* methylated amorphous SiO2 (a model of SiOCH), with 2.8 Si-CH3 and 1.4 OH per nm², reaction Ru(acac)2(CO)2 → Ru(acac)2(CO)* + CO (Ru(acac)2(CO)2 = bis(acetylacetonato)dicarbonylruthenium) at a full inhibitor layer of (dimethylamino)trimethylsilane (bound by SiMe3(NMe2) + H* → SiC3H9* + C2H7N; 0.7 per nm²), 1.45 nm² cell, gas at 10 Pa: transition-state theory on rev-vdW-DF2//r²SCAN+rVV10 (remark: not checked against measurements; one patch of a glass that a learned potential made; the slab may have a lower form; with estimated vibrations) log10 of the site-normalised net rate (s⁻¹) at 150 °C, parallel reactions not considered -20.0, log10 of the site-normalised net rate (s⁻¹) at 250 °C, parallel reactions not considered -16.8, log10 of the site-normalised net rate (s⁻¹) at 350 °C, parallel reactions not considered -14.6
* clean (0001) surface of ruthenium, reaction Ru(tmm)(CO)3 → Ru(tmm)(CO)2* + CO* (Ru(tmm)(CO)3 = tricarbonyl(trimethylenemethane)ruthenium) at a full inhibitor layer of ethanethiol (bound by EtSH → C2H5S* + ½ H2; 6.3 per nm²), less one molecule per cell,, 1.57 nm² surface unit cell, gas-phase pressure of 10 Pa: transition-state theory on r²SCAN+rVV10 (remark: not checked against measurements; a spectator ligand has slipped on or left its metal; from a constrained structure, not a true saddle; the inhibitors move aside, over an unknown barrier; the product can fall back, so it assumes a further step that takes 1 s; the top may be a constrained point on the way into the layer; with estimated vibrations) log10 of the site-normalised net rate (s⁻¹) at 150 °C, parallel reactions not considered -16.2, log10 of the site-normalised net rate (s⁻¹) at 250 °C, parallel reactions not considered -15.3, log10 of the site-normalised net rate (s⁻¹) at 350 °C, parallel reactions not considered -15.1
* bare W(110), reaction C5H13O2Si* + H2 → C5H14O2Si + H* at a full inhibitor layer of trimethoxy(propyl)silane (bound by Si(nPr)(OMe)3 → SiC5H13O2* + CH2O* + ½ H2; 2.0 per nm²), 1.48 nm² cell, gas at 10 Pa: transition-state theory on rev-vdW-DF2//r²SCAN+rVV10 (remark: r2SCAN+rVV10 missed its lab check on layers' densities and losses; a higher saddle may lie on the way; the loss may only thin the layer; the reference surface relaxed to a lower form) log10 of the site-normalised net rate (s⁻¹) at 150 °C, parallel reactions not considered -4.7, log10 of the site-normalised net rate (s⁻¹) at 250 °C, parallel reactions not considered -0.9, log10 of the site-normalised net rate (s⁻¹) at 350 °C, parallel reactions not considered 0.9, log10 of the site-normalised net rate (s⁻¹) at 450 °C, parallel reactions not considered 1.7
* OH- and NH-terminated β-Si3N4(0001) (6.0 OH/nm², 6.0 NH/nm²), reaction O-[C3H9Si]* + HfCl4 → O-HfCl3* + [C3H9Si]Cl at a full inhibitor layer of (dimethylamino)trimethylsilane (bound by SiMe3(NMe2) + H* → SiC3H9* + C2H7N; 2.0 per nm²), 1.50 nm² surface unit cell, gas-phase pressure of 10 Pa: transition-state theory on optB88-vdW//r²SCAN+rVV10 (remark: not checked against measurements; the slab has a lower form; with estimated vibrations) log10 of the site-normalised net rate (s⁻¹) at 150 °C, parallel reactions not considered -19.4, log10 of the site-normalised net rate (s⁻¹) at 250 °C, parallel reactions not considered -15.9, log10 of the site-normalised net rate (s⁻¹) at 350 °C, parallel reactions not considered -13.5